Calculated properties

B2 MgAg (Pm-3m), +3% uniaxial strain along [110] / DFT-PBE / calculated band gap: 0.00 eV; vs expt.: unstrained MgAg (Pm-3m): band gap = 0 eV (metallic, no gap)
Sb2Te3, sheet / GLLB-SC / calculated band gap: 1.34 eV
SrSn3O4 (Cm, no. 8) / HSE06@PBE / calculated band gap: 1.41 eV
WMoO6 (P21/m), +1% biaxial strain in the (001) plane / PBE0@PBE / calculated band gap: 3.50 eV
8H-silicon carbide, +2% biaxial strain in the (0001) plane / HSE06@PBE / calculated band gap: 2.58 eV; vs expt.: unstrained SiC (8H, P63mc): band gap = 2.86 eV (indirect, exciton gap)
YScSi2O7 (C2, no. 5), +1% biaxial strain in the (010) plane / DFT-PBE / calculated band gap: 4.78 eV
1T-tin diselenide (P-3m1, no. 164), +3% shear strain between [1-100] and [11-20] / DFT (LDA) (remark: doubtful: the gap is so narrow that the bands may be crossed or inverted) / calculated band gap: 0.06 eV; vs expt.: unstrained SnSe2 (P-3m1): band gap = 1.05 eV (approximate value)
Ga5Al3As4Sb4 (Cm), +2% uniaxial strain along [100] / DFT-PBE / calculated band gap: 0.00 eV
lithium chloride (I4/mmm, no. 139) / rev-vdW-DF2 / calculated band gap: 5.45 eV; vs expt.: LiCl (rock salt, Fm-3m): band gap = 9.4 eV (mostly low-temperature values)
inverse perovskite Ca3PbO / r2SCAN+rVV10 / calculated band gap: 0.15 eV
tetragonal PTO, -1% biaxial strain in the (001) plane / GW (G0W0@LDA) / calculated band gap: 3.26 eV
Y2LuScO6 (R3, no. 146), R3 order with 54% unlike pairs / HSEsol / calculated band gap: 6.09 eV
beta-silicon tetrabromide, at 0.5 GPa / r2SCAN+D3(BJ) / calculated band gap: 4.66 eV
HfTaSSe3, 2D form, -0.8% biaxial strain in its plane / DFT-PBEsol / calculated band gap: 0.00 eV
MgSnNb2O8 (Amm2, no. 38) / DFT-PBE / calculated band gap: 2.05 eV
zincblende beryllium selenide, -1% uniaxial strain along [110] / HSE06@PBE / calculated band gap: 3.35 eV; vs expt.: unstrained BeSe (adamantine, F-43m): band gap = 4.3 eV (300 K)
CsSnI2Br (Imma, no. 74), C2/m order / DFT-PBEsol (remark: doubtful: the gap is so narrow that the bands may be crossed or inverted) / calculated band gap: 0.09 eV; vs expt.: CsSnI2Br (phase not stated): optical gap = 1.37 eV (Tauc plot)
ordered Sn0.5Si0.5C (P3m1, no. 156) / GW (G0W0@PBE) / calculated band gap: 1.63 eV
ordered CdSe0.75S0.25 (Pm-3m, no. 221), -1% biaxial strain in the (001) plane / WC / calculated band gap: 0.00 eV
Ga2PI (R3m, no. 160) / GW (G0W0@PBEsol) / calculated band gap: 0.87 eV
In3Al4P3As4 (R3m, no. 160), +0.8% biaxial strain in the (0001) plane / DFT-PBEsol / calculated band gap: 0.80 eV
Sc2AlN3 (Immm, no. 71), +3% biaxial strain in the (001) plane, other dimensions held / r2SCANh / calculated band gap: 1.63 eV
magnesium sulfide (P63mc, no. 186), -3% biaxial strain in the (0001) plane / HSE06@PBE / calculated band gap: 4.53 eV
YScInN3 (P3m1, no. 156), +3% biaxial strain in the (0001) plane / DFT-PBEsol / calculated band gap: 1.18 eV